First-principles data

With r2SCAN, we obtain for MgSb4O8 in P-1 a heat of formation of -1.47 eV/atom.
With EAM (force field), we obtain for Pd1 Ta3 in #65 (remark: doubtful: it relaxed to a cell whose proportions differ from the given one's by over 8%) a volume per atom of 17.6 Å³ per atom.
Calculations on Sb2GaN2As in P3m1 with HSEsol yield a C33 of 147.3 GPa, a C44 of 47.55 GPa, a ν_H of 0.359, a polycrystalline P-wave velocity of 4.453 km s⁻¹, a polycrystalline shear wave velocity of 2.089 km s⁻¹ and a Debye temperature (elastic) of 266.3 K.
Calculations on Al3 As2 Ga2 N3 in #44 with LDA yield an electronic density of states near the Fermi level (within about 0.2 eV) of 0.079 states/eV per atom.
Calculations on Mo1 N3 W2 in #8 with HSE06 yield an electronic density of states near the Fermi level (within about 0.2 eV) of 0.423 states/eV per atom.
With r2SCAN, we obtain for O5 Pb1 Sr1 Zr1 in #2 a heat of formation of -2.53 eV/atom.
With rMS-RPBEl, we obtain for Cd2 Hg1 Te4 Zn1 in #156 a heat of formation of -0.37 eV/atom.
Calculations on Hf2 N2 Se1 in #194 with r2SCAN yield a heat of formation of -1.97 eV/atom.
Calculations on Al1 As2 B1 in #115 (under biaxial strain of -3% in the (100) plane) with HSE12s yield a calculated energy gap of 0.68 eV.
With PBEsol, we obtain for Cu2 Sn1 Te3 in #44 (under biaxial strain of +3% in the (010) plane) a volume per atom of 29.0 Å³ per atom.
With r2SCAN, we obtain for chalcopyrite MgGeP2 (+1.6% strain applied along the [001] axis) a calculated energy gap of 1.80 eV. In experiments on unstrained MgGeP2 (sphalerite, F-43m), the band gap is 2.0 eV.
With LDA, we obtain for Ga2 Pt1 Rh3 in #164 an electronic density of states near the Fermi level (within about 0.2 eV) of 0.567 states/eV per atom.
With PET-MAD-S 1.6 (machine-learned potential), we obtain for MoPt2 in Immm (remark: without LO-TO splitting) a highest optical phonon frequency at Γ of 193 cm-1.
Calculations on Au1 Br3 Rb4 in #65 with GAM (remark: doubtful) yield a hole effective mass m_h* harmonically averaged over directions of 2.701 m0.
With PET-OMat-S (machine-learned potential), we obtain for Pd5 Sn1 in #12 (under biaxial strain of +3% in the (010) plane) (remark: without LO-TO splitting) a highest optical phonon frequency at Γ of 188 cm-1.
With PBEsol, we obtain for F6 Tl2 Zr1 in #164 (under biaxial strain of +3% in the (0001) plane) a volume per atom of 17.8 Å³ per atom.
Calculations on V2In2N in R-3m with PBEsol yield a volume per atom of 15.1 Å³ per atom.
With HSE06, we obtain for Au1 Ca2 Pd3 in #166 an electronic density of states near the Fermi level (within about 0.2 eV) of 0.318 states/eV per atom.
With HSE06+D3(BJ), we obtain for Pt2S3Te in P3m1 (remark: doubtful: it relaxed to a cell whose proportions differ from the given one's by over 8%) a C33 of 48.06 GPa, a C44 of 63.21 GPa and a ν_H of 0.199.
With HSE06, we obtain for TaGaSeCl4 in C2 a calculated minimum vertical band gap of 2.707 eV.
With DD-r2SCANH, we obtain for ordered Mg0.75Zn0.25S in #166 a calculated energy gap of 3.43 eV.
With HSE06, we obtain for Al1 Cd2 Li1 Se4 in #82 (at p = 4 GPa) a calculated minimum vertical band gap of 2.911 eV.
With rVV10, we obtain for Ge1 In1 O3 in #162 (remark: without LO-TO splitting) a highest optical phonon frequency at Γ of 699 cm-1.
With r2SCAN, we obtain for Li1 Na1 Sc2 Se4 in #82 (remark: doubtful) a hole effective mass m_h* harmonically averaged over directions of 3.020 m0.